compound; case; theory; remark; initial-state ΔBE(O 1s) vs. the O mean in the defect-free film [eV]; O 1s binding energy shift in the initial-state approximation, relative to the same atom without the defect [eV]
low-density a-InGaZnO₄ (ρ = 5.53 g/cm³); "O atom (bonded to 1 Ga and 2 Zn; to 1 Ga and 3 Zn without the defect; 3.55 Å from the defect) at interstitial H (charge +1; as a hydroxyl; nearest metals In at 2.5 Å, Zn at 2.6 Å, Zn at 2.8 Å, Ga at 2.9 Å and Zn at 3.2 Å)"; DFT-r2SCAN; "not checked against measurements; a learned potential made the glass; without the cell's charged background, about 0.2 eV higher per unit of positive charge; with the core hole its sign may differ"; -0.47; 0.00
amorphous In-Zn oxide (In:Zn = 1:3); "O atom (bonded to 1 In and 3 Zn; 2.63 Å from the defect) at an O vacancy (charge +2; the missing O was bonded to 3 In and 1 Zn; nearest metals In at 2.0 Å, In at 2.2 Å, In at 2.6 Å, Zn at 2.8 Å and Zn at 2.9 Å)"; DFT-r2SCAN; "not checked against measurements; a learned potential made the glass; includes a lasting rearrangement of the glass; without the cell's charged background, about 0.2 eV higher per unit of positive charge; with the core hole its sign may differ"; 0.37; 0.22
In-Ga-Zn oxide (amorphous, 2:1:1 metal atomic ratio); "O atom (bonded to 2 In, 1 Ga and 1 Zn; to 2 In and 1 Ga without the defect; 3.25 Å from the defect) at interstitial H (charge -1; as a hydroxyl; nearest metals In at 2.5 Å, Zn at 2.6 Å, Ga at 2.6 Å, In at 2.6 Å and In at 3.0 Å)"; DFT-r2SCAN; "not checked against measurements; a learned potential made the glass; it may ionize in a larger cell; metals trap two of the electrons, and in HSE06 such forms are almost never as stable as charge +1; includes a lasting rearrangement of the glass; without the cell's charged background, about 0.2 eV higher per unit of positive charge; with the core hole its sign may differ"; -0.06; -0.21
amorphous In-Ga-Zn oxide (In:Ga:Zn = 4:2:3); "O atom (bonded to 1 In, 1 Ga and 2 Zn; 2.91 Å from the defect) at an O vacancy (charge 0; the missing O was bonded to 3 In; nearest metals In at 1.6 Å, In at 2.0 Å, In at 2.2 Å, Ga at 3.0 Å and Zn at 3.2 Å)"; DFT-r2SCAN; "not checked against measurements; a learned potential made the glass; with the core hole its sign may differ"; -0.06; 0.24
amorphous Ga-Zn-O with Ga:Zn = 1:2; "O atom (bonded to 1 Ga and 2 Zn; 3.24 Å from the defect) at interstitial H (charge -1; as H on metal; nearest metals Zn at 1.6 Å, Zn at 1.8 Å, Zn at 2.8 Å, Zn at 3.2 Å and Ga at 3.3 Å)"; DFT-r2SCAN; "not checked against measurements; a learned potential made the glass; usually not the lowest form at this charge; includes a lasting rearrangement of the glass; without the cell's charged background, about 0.2 eV higher per unit of positive charge; with the core hole its sign may differ"; -0.93; -0.01
amorphous In-Zn oxide (In:Zn = 1:1); "O atom (bonded to 2 In and 2 Zn; 3.16 Å from the defect) at interstitial H (charge -1; as a hydroxyl; nearest metals Zn at 2.5 Å, In at 2.6 Å, In at 2.7 Å, Zn at 2.8 Å and In at 2.8 Å)"; DFT-r2SCAN; "not checked against measurements; a learned potential made the glass; it may ionize in a larger cell; metals trap two of the electrons, and in HSE06 such forms are almost never as stable as charge +1; includes a lasting rearrangement of the glass; without the cell's charged background, about 0.2 eV higher per unit of positive charge; with the core hole its sign may differ"; 0.11; -0.14